Simulation summary

Crystal & Case & Theory & Remark & Result \\
\hline
pristine Co(0001) & ordered monolayer of the sulfonic acid C8H18O3S (R-SO3H → RSO3* + ½ H2, R = octyl), 4.76 × 10¹⁴ molecules/cm², 1 per cell & rev-vdW-DF2 & - & N$_{gauche}$ in the tails 0 per cell; average number of bonds to the surface 2 per molecule; mean molecule–substrate oxygen–cobalt bond distance 2.00 Å \\
clean TiN(100) surface & ordered monolayer of the phosphonic acid C4H11O3P (R-PO(OH)2 → RPO3* + H2, R = butyl), 3.74 × 10¹⁴ molecules/cm², 1 per cell & rev-vdW-DF2 & - & N$_{gauche}$ in the tails 0 per cell; average number of bonds to the surface 3 per molecule; mean molecule–substrate oxygen–titanium bond distance 1.99 Å \\
pristine Ag(111) & ordered monolayer of the carboxylic acid C5H10O2 (R-COOH → RCOO* + ½ H2, R = butyl), 3.97 × 10¹⁴ molecules/cm², 2 per cell & rev-vdW-DF2 & - & N$_{gauche}$ in the tails 0 per cell; average number of bonds to the surface 2.5 per molecule; mean molecule–substrate oxygen–silver bond distance 2.31 Å \\
bare W(110) & ordered monolayer of the carboxylic acid C12H24O3 (R-COOH → RCOO* + ½ H2, R = 11-hydroxyundecyl), 4.04 molecules per nm², 2 per cell & rev-vdW-DF2 & - & N$_{gauche}$ in the tails 0 per cell; average number of bonds to the surface 2 per molecule; mean molecule–substrate oxygen–tungsten bond distance 2.10 Å \\
α-cristobalite SiO2(101) with 4.9 single silanols per nm² & ordered monolayer of the silanetriol C8H20O3Si (O-H* + R-Si(OH)3 → O-Si(OH)2R* + H2O, R = octyl), 4.9 molecules per nm², 2 per cell & rev-vdW-DF2 & the silanes aren't cross-linked & N$_{gauche}$ in the tails 0 per cell; average number of bonds to the surface 1 per molecule; mean molecule–substrate silicon–oxygen bond distance 1.69 Å \\
pristine Mo(110) & ordered monolayer of the amine C8H19N (R-NH2 → RNH2*, R = octyl), 3.58 × 10¹⁴ molecules/cm², 1 per cell & rev-vdW-DF2 & - & N$_{gauche}$ in the tails 0 per cell; average number of bonds to the surface 1 per molecule; adsorbate–surface N–Mo bond length 2.32 Å \\
pristine Ru(0001) & ordered monolayer of the sulfonic acid C8H18O3S (R-SO3H → RSO3* + ½ H2, R = octyl), 3.97 × 10¹⁴ molecules/cm², 1 per cell & rev-vdW-DF2 & - & N$_{gauche}$ in the tails 0 per cell; average number of bonds to the surface 3 per molecule; mean molecule–substrate oxygen–ruthenium bond distance 2.22 Å \\
pristine Cu(111) & ordered monolayer of the phosphonic acid C18H39O3P (R-PO(OH)2 → RPO3H* + ½ H2, R = octadecyl), 5.21 × 10¹⁴ molecules/cm², 2 per cell & rev-vdW-DF2 & - & N$_{gauche}$ in the tails 0 per cell; average number of bonds to the surface 2.5 per molecule; mean molecule–substrate oxygen–copper bond distance 2.08 Å \\
bare Ta(110) & ordered monolayer of the carboxylic acid C5H10O2 (R-COOH → RCOO* + ½ H2, R = butyl), 5.21 molecules per nm², 2 per cell & rev-vdW-DF2 & a carboxylate has bent over, and binds through its carbon too & N$_{gauche}$ in the tails 0 per cell; average number of bonds to the surface 5.5 per molecule; mean molecule–substrate oxygen–tantalum bond distance 2.21 Å; mean molecule–substrate carbon–tantalum bond distance 2.51 Å \\
bare monoclinic WO3(001) & ordered monolayer of the sulfonic acid C12H26O3S (R-SO3H → RSO3* + H*, R = dodecyl, H* on a surface anion), 3.69 molecules per nm², 2 per cell & rev-vdW-DF2 & protons moved, so the layer isn't quite the equation's product & N$_{gauche}$ in the tails 0 per cell; average number of bonds to the surface 1 per molecule; mean molecule–substrate oxygen–tungsten bond distance 2.25 Å \\
bare anatase TiO2(101) & ordered monolayer of the sulfonic acid C4H10O3S (R-SO3H → RSO3* + H*, R = butyl, H* on a surface anion), 5.17 molecules per nm², 2 per cell & rev-vdW-DF2 & - & N$_{gauche}$ in the tails 0 per cell; average number of bonds to the surface 1 per molecule; mean molecule–substrate oxygen–titanium bond distance 1.97 Å \\
(2×1)-reconstructed Si(100) surface with each dimer atom capped by a single H & ordered monolayer of the alkyne C14H26 (Si-H* + R-C≡CH → Si-CH=CHR*, R = dodecyl), 3.38 × 10¹⁴ molecules/cm², 2 per cell & rev-vdW-DF2 & - & N$_{gauche}$ in the tails 0 per cell; average number of bonds to the surface 1 per molecule; mean molecule–substrate carbon–silicon bond distance 1.88 Å \\